Simulation summary

Q: What does harmonic transition-state theory on RPBE//rev-vdW-DF2 give for the reaction Ru(CH2C(CH)CH2)(CO)3* → Ru(CO)3* + CH2C(CH)CH2* on Ru/Si-terminated CsCl-type RuSi(110)?
A: The log10 of the forward rate constant in s⁻¹ (200 °C) is 4.0, the log10 of the forward rate constant in s⁻¹ (300 °C) is 5.6, the log10 of the forward rate constant in s⁻¹ (400 °C) is 6.7 and the log10 of the backward rate constant in s⁻¹ (300 °C, per site at unit coverages) is 3.5.